DFT results

At the hybrid DFT (HSE06) level, an Al atom (bonded to 4 O at 1.71 to 1.81 Å; 2.5 Å from the defect's centre; 0.7 Å into the amorphous Al2O3 from the interface) at an O vacancy (charge +2; 1.9 Å into the amorphous Al2O3 from the interface) in a stack of non-crystalline Al₂O₃ on (001)-oriented In₂O₃ in the bixbyite structure (remark: one small model of the interface; includes a wider rearrangement of the stack) shows an intrinsic-atomic-orbital (IAO) charge of Al (ground state) of 1.30 e.
At the hybrid DFT (HSE06) level, an Al atom (bonded to 5 O at 1.86 to 2.02 Å; 2.9 Å from the defect's centre; 4.3 Å into the amorphous Al2O3 from the interface at the C face (000-1) of 4H-SiC) at an O vacancy (charge +2; 5.3 Å into the amorphous Al2O3 from the interface at the C face (000-1) of 4H-SiC) in a stack of Al₂O₃ film on (0001)-oriented 4H-SiC (remark: one small model of the interface; includes a wider rearrangement of the stack) shows an intrinsic-atomic-orbital (IAO) charge of Al (ground state) of 1.33 e.
According to hybrid DFT (HSE06), an Al atom (bonded to 5 O at 1.74 to 2.03 Å; 3.1 Å from the defect's centre; 0.9 Å into the amorphous Al2O3 from the interface) at an O vacancy with added H (charge +1; 0.5 Å into the amorphous HfO2 from the interface) in a stack of amorphous HfO₂ on an amorphous Al₂O₃ substrate (remark: one small model of the interface; includes a wider rearrangement of the stack; atoms move off their sites) has an intrinsic-atomic-orbital (IAO) charge of Al (ground state) of 1.27 e.
At the hybrid DFT (HSE06) level, an Al atom (bonded to 4 O at 1.71 to 1.80 Å; 1.8 Å from the defect's centre; 1.8 Å into the amorphous Al2O3 from the interface) at an O vacancy (charge 0; at the interface) in a stack of Al₂O₃/cation-terminated In₀.₅Ga₀.₅As(001) (remark: one small model of the interface; the alloy is an ordered stand-in; includes a wider rearrangement of the stack; its carriers may lie in a trap of the stack's own; atoms move off their sites) shows an intrinsic-atomic-orbital (IAO) charge of Al (ground state) of 1.35 e.